AlGa₃Ca (I4mm) by PET-OMat-S (machine-learned potential) → stiffness matrix element C11 65.27 GPa, stiffness matrix element C12 44.86 GPa, stiffness matrix element C13 32.71 GPa, stiffness matrix element C33 105.4 GPa, stiffness matrix element C44 -12.99 GPa
AlGa₄InSb₆ (Cm), neutral gallium on the antimony site (site 3 of 4), 36 atoms per supercell, pure elements as reference by r2SCAN meta-GGA (remark: doubtful) → ΔEf 1.4 eV
ZrAuAl2 (P4/mmm), neutral Al vacancy, 32-atom cell by rMS-RPBEl → N(E) within ~0.4 eV of EF 0.439 states/eV per atom
NiTa₃ (Pm3̄n), neutral vacant nickel site, 32-atom host supercell, Ni-rich regime by SevenNet-l3i5 (machine-learned potential) → ΔEf 3.2 eV